a mean-field microkinetic model on RPBE//rev-vdW-DF2 (worse than guessing on published processes) predicts that thermal ALD of HfSi on Si-terminated HfSi(210) (axes b < c < a) from Hf(CH3)2Cp2, then SiH4 (doses: 10 Pa for 2 s then 100 Pa for 10 s, with 5 s purges) (remark: this model missed its lab check; the model has no sink for the precursor's carbon, so any that stays limits growth; no growth of HfSi; that may be false, as this functional puts deposition too far uphill) has a net growth per cycle of hafnium at a deposition temperature of 400 °C of 0.00 atoms/nm² and a net growth per cycle of silicon at a deposition temperature of 400 °C of 0.00 atoms/nm².

a mean-field microkinetic model on r2SCAN+rVV10//rev-vdW-DF2 (worse than guessing on published processes) predicts that thermal ALD of HfN on Hf/N-terminated HfN(100) using HfF4 and then (CH3)2NNH2 (doses: 10 Pa for 2 s then 100 Pa for 10 s, with 5 s purges) (remark: this model missed its lab check; the model lacks some of a nitride's states, so a lack of growth may be false; no growth of HfN; that may be false, as this functional puts deposition too far uphill) has a net growth per cycle of hafnium at a deposition temperature of 100 °C of 0.00 atoms/nm², a net growth per cycle of nitrogen at a deposition temperature of 100 °C of 0.00 atoms/nm², a net growth per cycle of hafnium at a deposition temperature of 200 °C of 0.00 atoms/nm², a net growth per cycle of nitrogen at a deposition temperature of 200 °C of 0.00 atoms/nm², a net growth per cycle of hafnium at a deposition temperature of 300 °C of 0.00 atoms/nm² and a net growth per cycle of nitrogen at a deposition temperature of 300 °C of 0.00 atoms/nm².